Task: estimate the vdW-DF2 result for adsorbed SnCl4 on bare Co(0001) (coverage 1.19 per nm², reacted: split into Sn (on Co) and 4 × Cl (on Co), 4 Sn-Cl bonds opened).
Answer: min. d(Sn–Co), adsorbate Sn to surface Co 2.62 Å

Q: What does rev-vdW-DF2 give for Sn(NMe2)4 adsorbed on bare CoSi2(111), ending in a Si-Co-Si trilayer (coverage 0.91 per nm², intact) (remark: partly dissociated, with a bond stretched by over 18%; at best metastable, as a reacted form is lower in r2SCAN+rVV10)?
A: The min. d(Sn–Co), adsorbate Sn to surface Co is 2.62 Å.